Simulation summary

Crystal & Symmetry & Case & Theory & Cell volume per atom [A^3/atom] \\
\hline
CdZn7S7Se & P3m1 & - & Stillinger-Weber (force field) & 20.7 \\
MoRuIrO6 & P-3m1 & P-3m1 order with 0% unlike pairs & MACE-MPA-0 (machine-learned potential) & 10.1 \\
SnSi4C & P3m1 & (0001)-plane biaxial strain: -3% & r2SCAN+rVV10 & 17.2 \\
Tl3SbBr6 & Fm-3m & - & PET-OMat-S (machine-learned potential) & 41.4 \\
Na2ScCoO4 & P2/m & - & SCAN+rVV10 & 10.3 \\
gallium vanadate & Cmmm & - & DFT-HSE06 & 9.8 \\
B2 cobalt monosilicide & - & under uniaxial strain of -1% in the [111] direction & OFR2 & 10.4 \\
thortveitite-type scandium pyrogermanate & - & - & DFT-r2SCAN & 12.6 \\
NaLaIn2I6 & R3 & - & PET-OMat-S (machine-learned potential) & 46.8 \\
Ti4InC2O & P-6m2 & - & OFR2 & 12.3 \\
Ge3Si2C3 & Fmm2 & - & MACE-MPA-0 (machine-learned potential) & 13.8 \\
VSnTeS2Se & Cm & - & rVV10 & 24.8 \\